With LAK, we obtain for O1-NiO2 (space group P-3m1) (+1.5% uniaxial strain along [0001]) a me* of 0.90 mₑ. Calculations on AgNb2Pd3 (space group P4mm) with SevenNet-0 (machine-learned potential) yield a volume of 16.7 Å3/atom. With PBEsol, we obtain for Ag2HfRb2Se4 (space group C222) (in the unit cell of Rb2Ag2HfS4) a bulk modulus K of 40 GPa. Calculations on Ag4Sn (space group C2/m) ((100) biaxial strain, ε = +1.2%) with PBEsol (remark: doubtful) yield a density of states N(E) averaged over approximately EF ± 0.2 eV of 0.252 states/eV per atom. With rVV10+SOC, we obtain for Fe3S2Sn (space group P6_3/mmc) a magnetic moment of 1.20 μB/atom. With SevenNet-0+D3(BJ) (machine-learned potential), we obtain for Br3GeH4N (space group R3) an elastic stiffness coefficient c44 of 3.62 GPa and a polycrystalline Poisson's ratio ν (Hill average) of 0.374. Calculations on Zn4GeTeSe4 (space group I4/m) with PET-OMat-S (machine-learned potential) yield a lowest zone-center optical phonon frequency (negative if imaginary) of -91.78 cm-1. With HSE06, we obtain for Cs2NiRhS4 (space group P2/c) (uniaxial strain ∥ [010]: -2%) a largest atomic spin magnetic moment of 1.241 Bohr magnetons, a strain energy of 3.042 meV atom⁻¹ and a uniaxial tensile stress (negative in compression) of -2.181 GPa. With r²SCAN+rVV10, we obtain for Nb8Ni (space group Fmmm) (4 GPa) a calculated electronic band gap of 0.00 eV. Calculations on NiOZr3 (space group Cmcm) ((001) biaxial strain, ε = -3%) with r2SCAN yield a first-shell Zr bond distance (max.) of 2.353 Å and an out-of-plane strain normal to (001) of 2.357 %. With HSE06, we obtain for CuNiPd4Sn2 (space group Pmmm) a calculated electronic band gap of 0.00 eV. With HISS, we obtain for Al (space group Fm-3m) (+1.12% shear strain between [001] and [110]) a density of states N(E) averaged over approximately EF ± 0.2 eV of 0.330 states/eV per atom and a mean carrier speed at the Fermi energy of 16.49 10⁵ m/s. With PBEsol, we obtain for TiNi5 (space group Cmmm) (+1.5% biaxial strain in the (001) plane) a density of states N(E) averaged over approximately EF ± 0.2 eV of 1.075 states/eV per atom, a strain energy of 3.791 meV atom⁻¹ and an average in-plane normal stress (+ tensile, − compressive) of 3.602 GPa. With PET-OMAD-S (machine-learned potential), we obtain for Nb3Mo3SnGe (space group R3) a Hill-averaged shear modulus GH of 86.04 GPa, an E_Hill of 224.1 GPa, an elastic stiffness coefficient c11 of 299.8 GPa, an elastic stiffness coefficient c12 of 128.8 GPa, an elastic stiffness coefficient c13 of 138.2 GPa and an elastic stiffness coefficient c33 of 288.5 GPa. Calculations on H2Hg2O3 (space group P-3m1) with BEEF-vdW yield a volume of 13.3 Å3/atom. Calculations on Au3Ni5 (space group I-4m2) with PBEsol yield a density of states N(E) averaged over approximately EF ± 0.2 eV of 1.498 states/eV per atom, a spin polarisation in the vicinity of the Fermi level of -72.64 %, a Hill-averaged shear modulus GH of 61.66 GPa, an E_Hill of 167.9 GPa, an elastic stiffness coefficient c11 of 248.0 GPa and an elastic stiffness coefficient c12 of 185.7 GPa. With PET-OMAD-S (machine-learned potential), we obtain for Al2In4PSb5 (space group P3m1) a volume of 31.0 Å3/atom. With PBEsol, we obtain for AlNbRu2 (space group P4/mmm) a formation enthalpy of -0.56 eV per atom. With BLYP, we obtain for Ba3BiNa3Sb2 (space group P-62m) a volume of 38.2 Å3/atom. With LDA, we obtain for Pu2InGa (space group P4/mmm) a volume of 20.8 Å3/atom. With r2SCAN, we obtain for HgS3TeZn3 (space group R3m) ((0001) biaxial strain, ε = +1.6%) a strain energy of 3.945 meV atom⁻¹ and an average in-plane normal stress (+ tensile, − compressive) of 1.733 GPa. With PET-MAD-S 1.6 (machine-learned potential), we obtain for CFSr (space group C2/m) a lowest zone-center optical phonon frequency (negative if imaginary) of 78.96 cm-1. Calculations on Mo3S2Se4Te2Ti (space group P3m1) with GAM yield a magnetic moment of 0.02 μB/atom. When GeSe2 (amorphous) is measured, the optical gap is 2.25 eV. With PBEsol, we obtain for GeSe2 (space group P4_12_12) a calculated electronic band gap of 0.89 eV.